Calculated properties

ordered Ge0.25Si0.75O2 (C2/m, no. 12); PBE+D3(BJ); calculated smallest direct gap: 3.554 eV
WMo2VS8 (P3m1), +3% biaxial strain in the (0001) plane; PBE+D3(BJ); lattice constant a: 3.242 Å; lattice constant c: 23.68 Å; density: 5.263 g/cm³; mean distance to the nearest neighbour: 2.409 Å; shortest distance from W to its first shell of neighbours: 2.425 Å; longest distance from W to its first shell of neighbours: 2.426 Å
CrRb2CsF7 (P4/mbm, no. 127); PBE+U; lattice constant a: 8.425 Å; lattice constant c: 5.986 Å
B1 tantalum carbide; PBE+SOC; bulk modulus: 325 GPa [measured: bulk modulus = 283 GPa (rock salt, single crystal, from measured single-crystal elastic constants)]
SnTi2GeO8 (Cmm2, no. 35), fixed Hf2SnGeO8 cell; GGA-PBEsol; lowest optical phonon at the zone centre (negative if imaginary): -139.6 cm⁻¹; mean electronic relative permittivity: 6.511; long-wavelength refractive index (mean over directions): 2.552
Al7P2As5 (R3m), -0.5% biaxial strain in the (0001) plane; GGA-PBE; volume: 22.6 Å³/atom
Pt2PbS2Te (P-4m2, no. 115), -0.8% (100) biaxial strain; PET-OMAD-S (machine-learned potential); energy relative to the unstrained cell: 1.018 meV/atom; mean in-plane stress, positive in tension: -0.886 GPa
Fe2LuO4 (R-3m, no. 166), magnetic moments reversed on every other (10-10) plane; r²SCAN; largest spin moment on one atom: 3.492 μB
NiCoSi2 (P4/mmm, no. 123); GGA-PBE; density of states within about 0.2 eV of the Fermi level: 0.526 states/eV per atom
Ge2SiC (P-4m2, no. 115); optB86b-vdW; volume: 16.6 Å³/atom
Ta3SnSe8, sheet, on the lattice of Ti3SnSe8; GGA-PBEsol; work function: 4.83 eV
Si2GeO6 (C222, no. 21); r²SCAN; electron effective mass: 0.54 m_e